First-principles data

1. K4 O5 Re1(100) slab (I4, no. 79): r²SCAN electron work function 2.04 eV
2. Ba1 Ge2 Zn2(001) slab (I4/mmm, no. 139): r²SCAN electron work function 2.29 eV
3. Hf3 N2 Ta1(010) slab (Cmcm, no. 63): r²SCAN electron work function 3.80 eV
4. MnP-type palladium monosilicide(111) slab (Pnma, no. 62): r²SCAN electron work function 4.79 eV
5. Co1 La1 Sb2(100) slab (P4/nmm, no. 129): r²SCAN electron work function 3.69 eV
6. LaCu2Sb2 (P4/nmm), (112) surface: r2SCAN+rVV10 electron work function 3.92 eV
7. Ni2 Sc2 Zn1(130) slab (P4/m, no. 83), without spin polarization: r²SCAN electron work function 3.63 eV
8. Ba1 Ga3 Rh2(120) slab (Cmcm, no. 63): r²SCAN electron work function 3.08 eV
9. As1 Cu1 Hf1 Si1(102) slab (P4/nmm, no. 129): r²SCAN electron work function 4.23 eV
10. BaSn2 (P-3m1), (10-11) surface: r2SCAN+rVV10 electron work function 3.46 eV
11. Ba1 Ga6 Pd4(11-20) slab (P-6m2, no. 187): r²SCAN electron work function 3.81 eV
12. C1 Sn1 Zr3(130) slab (Cmcm, no. 63): r²SCAN electron work function 3.84 eV